Simulation summary

At the r2SCAN meta-GGA level, CdTa3B8 in P6/mmm (remark: doubtful: it relaxed to a cell whose proportions differ from the given one's by over 8%) shows an average volume per atom of 11 Å³/atom.
At the PBEsol+SOC level, the Ti-Pt-Co compound Ti3PtCo2 in #123 shows a magnetic moment per atom of 0.2 μB per atom.
According to rSCAN, SrLaAu2P2 (strontium lanthanum gold phosphide) in #164 has a ΔH_f of -1.1 eV per atom.
At the DFT-LDA level, the Ti-Al compound Ti2Al in #71 (remark: doubtful: it includes the strain energy of another functional's geometry) shows a ΔH_f of -0.3 eV per atom.
According to rev-vdW-DF2, FrK3Cl4 (francium potassium chloride) in #65 (remark: without LO-TO splitting) has a highest optical phonon frequency at Γ of 164 cm^-1.
According to r2SCAN meta-GGA, foordite SnNb2O6 ([100] axis strained uniaxially by -3.6%) has a maximum distance from O to its first-shell neighbors of 2.236 Å and a mean strain normal to the load axis of 0.954 %.
According to r2SCAN+SOC, MoSi2-type Ti2Pd in I4/mmm has an electronic density of states near the Fermi level (within about 0.2 eV) of 0.586 states/eV per atom and a ⟨v_F⟩ of 4.457 10⁵ m/s.
At the HSE06 hybrid DFT level, KLuSe2 (potassium lutetium selenide) in #164 shows a calculated direct band gap of 3.441 eV.
At the HSE06 hybrid DFT level, Zr2MoAu in P4/mmm (+0.75% shear strain between [100] and [001]) shows a calculated energy gap of 0.0 eV.
At the MACE-MPA-0+D3(BJ) (machine-learned potential) level, Cs3Au2I (cesium gold iodide) in #71 (lattice parameters set to Cs3Au2Br values) (remark: without LO-TO splitting) shows a highest optical phonon frequency at Γ of 109 cm^-1.
According to PET-OMAD-S (machine-learned potential), Zr3Pd2PtZn3In3 in Imm2 has an average volume per atom of 17 Å³/atom.
At the PET-OMAD-S (machine-learned potential) level, the Ti-Rh-Al compound TiRhAl6 in #123 (remark: without LO-TO splitting) shows a highest optical phonon frequency at Γ of 354 cm^-1.
According to HSE06 hybrid DFT, LiIrSe2 (lithium iridium selenide) in #166 has a lowest optical phonon frequency at Γ (imaginary shown as negative) of 50.32 cm^-1.
According to DFT (PBEsol), KGaBr3 (potassium gallium bromide) in #12 has a ΔH_f of -1.3 eV per atom.
According to vdW-DF, the Rh-Pt compound Rh2Pt in #71 has an average volume per atom of 15 Å³/atom.
At the r2SCAN meta-GGA level, Sc3Zn2Ga in P-3m1 shows a unit-cell edge length a of 4.711 Å, a cell length c of 5.777 Å, a calculated density of 5.015 g/cm³, an avg. NN distance r_NN of 2.837 Å, a shortest Zn–neighbor distance in the first coordination shell of 2.820 Å and a maximum distance from Zn to its first-shell neighbors of 3.379 Å.
At the MS1 level, the Ti-In-Al compound Ti2InAl in #123 shows an average volume per atom of 18 Å³/atom.
According to CAM-B3LYP+SOC, Li2CdPbO4 (lithium cadmium lead oxide) in #121 has a calculated direct band gap of 4.924 eV.
According to r2SCAN meta-GGA, MgSe (magnesium selenide) in #160 ([1-100] axis strained uniaxially by +1.6%) has a mean strain normal to the load axis of -0.540 %.
At the r2SCANh level, RbTaF6 (rubidium tantalum fluoride) in #225 shows a calculated direct band gap of 8.290 eV.
At the DFT (PBEsol) level, NaBaScWO6 in #216 shows a lowest optical phonon frequency at Γ (imaginary shown as negative) of -36.60 cm^-1, a ⟨ε_∞⟩ of 5.168, a long-wavelength refractive index n_∞ averaged over polarisation directions of 2.273 and a birefringence Δn (n_e − n_o) of 0.000.
According to mBEEF, Sn2Se3 (tin selenide) in #166 has an electronic density of states near the Fermi level (within about 0.2 eV) of 0.306 states/eV per atom.
According to r2SCAN meta-GGA, Rb2PdF5 (rubidium palladium fluoride) in #123 (-2.4% equibiaxial strain in (100)) has an average volume per atom of 19 Å³/atom.
At the r2SCAN meta-GGA level, WVC2 (tungsten vanadium carbide) in #166 (lattice parameters set to WTiC2 values) shows an avg. NN distance r_NN of 2.157 Å and a mean bond length between the V site and its 6 nearest neighbours of 2.147 Å.
According to r2SCAN meta-GGA, CoBi2O6 in P-31m (+1.6% uniaxial strain along [0001]) (remark: doubtful: two programs disagree under PBEsol) has an electronic density of states near the Fermi level (within about 0.2 eV) of 0.286 states/eV per atom, a spin polarisation in the vicinity of the Fermi level of -94.47 %, a maximum site-projected spin moment of 2.710 μB and a uniaxial normal stress (compression negative) of 1.670 GPa.
According to HSE06 hybrid DFT, BaCaGe4Se10 in P1 has a calculated direct band gap of 1.149 eV.
At the HISS+SOC level, Ga5As4Sb in #160 shows a calculated direct band gap of 0.617 eV and a directional harmonic mean hole mass ⟨1/m_h*⟩⁻¹ of 0.162 m_e.
According to CHGNet 0.3.0 (machine-learned potential), MgZnPbSnS4 in #10 ([010] axis strained uniaxially by -1.2%) has a lowest optical phonon frequency at Γ (imaginary shown as negative) of -54.93 cm^-1.
According to optB88-vdW, HfZrS3Te in P3m1 (-0.75% biaxial strain in the (0001) plane) has an electronic density of states near the Fermi level (within about 0.2 eV) of 0.224 states/eV per atom, a strain energy of 1.226 meV per atom and a direction-averaged in-plane stress σ_ip (positive for tension) of -1.016 GPa.
According to r2SCAN+D3(BJ), the Pd-In-Cu compound Pd3InCu2 in #164 has an average volume per atom of 15 Å³/atom.
According to DFT (PBEsol), LaRh2B2C in #139 (lattice parameters set to LaRh2B2N values) (remark: without LO-TO splitting) has a highest optical phonon frequency at Γ of 1311 cm^-1.
At the HSE06 hybrid DFT level, CsYSe2 (cesium yttrium selenide) in #166 (lattice parameters set to CsLaSe2 values) shows a calculated direct band gap of 3.417 eV.